DFT results

When an inhibitor layer of pentanenitrile (bound by BuCN → C5H8N* + ½ H2) on bare Cu(111) surface (slab cell with a surface area of 1.48 nm²) is calculated with r²SCAN+rVV10 (remark: this method missed its lab check on layers' densities and losses; the full layer is unfavourable at 200 °C and 100 Pa; this layer may not form), the reaction energy per added molecule from 5.4 to 6.1 per nm² is 0.27 eV and the reaction energy per added molecule from 6.1 to 6.7 per nm² is 0.68 eV.